Mg4Pt2Ag [R-3m], (0001) surface, 14.2 Å film by HSE -> WF 3.20 eV
intermetallic RuIr₃ [C2/m], neutral iridium vacancy defect (site 1 of 3), calculated in a cell of 32 atoms by GGA-PBEsol -> mean density of states in a window of roughly ±0.4 eV centred on EF 0.949 states/eV per atom
NaAg3ZrS4 [P-43m] by GAM -> bulk modulus B0 23 GPa
Ir3Co4 [R3m], (11-20) surface, 3.9 Å film by GGA-PBEsol -> mean density of states in a window of roughly ±0.2 eV centred on EF 1.490 states/eV per atom, spin polarization ratio near the Fermi energy -34.15 %, highest spin moment of any atom 1.926 μ_B
Ge₅As [C2/m] by r²SCAN (remark: doubtful: the cell and its end members may not have kept one structure) -> mixing enthalpy (reference states: Ge and As, both in space group R3̄m) -22.42 meV per atom
PbSn₂Se₂Te [P3m1], (112̄0) face, film thickness 4.3 Å by MS-B86bl (remark: doubtful: it includes the strain energy of another functional's geometry) -> surface energy per unit area 0.11 J m-2
YFe₂BSi [I4mm] by r2SCAN+rVV10 -> mean density of states in a window of roughly ±0.4 eV centred on EF 0.494 states/eV per atom, spin polarization ratio near the Fermi energy 15.89 %, highest spin moment of any atom 2.170 μ_B
intermetallic HfPd₂Ag [P4/mmm], (110) face, film thickness 4.8 Å by DFT-LDA (remark: doubtful: it includes the strain energy of another functional's geometry) -> surface energy per unit area 1.73 J m-2
intermetallic FePt₄Ni₃ [I4/mmm], neutral platinum-on-iron antisite, calculated in a cell of 32 atoms by r²SCAN -> mean density of states in a window of roughly ±0.4 eV centred on EF 0.900 states/eV per atom, spin polarization ratio near the Fermi energy -55.55 %, cell spin magnetic moment 27.2 μ_B, highest spin moment of any atom 3.457 μ_B
stibnite Sb₂S₃, zirconium replacing antimony (3-fold site), 1/16 substitution by rVV10 -> ΔE_sub -2.82 eV
Li2CaMgCl6 [R3], Sb substituting for Mg, 1 in 4 by PET-OMat-S (machine-learned potential) -> ΔE_sub 4.87 eV
Au5Sn [R32], (10-10) surface, 5.9 Å film by GGA-PBEsol -> WF 4.87 eV
Ca₂ScTaO₆ (calcium scandium tantalum oxide) [Fm3̄m] by QSGW -> calculated Eg 6.27 eV
intermetallic Au₃Cu₅ [Cmmm] by GGA-PBEsol -> mean density of states in a window of roughly ±0.4 eV centred on EF 0.278 states/eV per atom
Cd₆S₂SeTe₃ [Cm], neutral selenium-on-sulfur antisite (site 2 of 2), calculated in a cell of 36 atoms by GGA-PBEsol -> mean outward displacement of first-shell atoms from the defect site 0.088 Å, largest displacement of a host atom 0.097 Å
intermetallic Ni₂AuSn₄ [R3̄m] by DFT-LDA (remark: doubtful: it includes the strain energy of another functional's geometry) -> heat of formation -0.29 eV/atom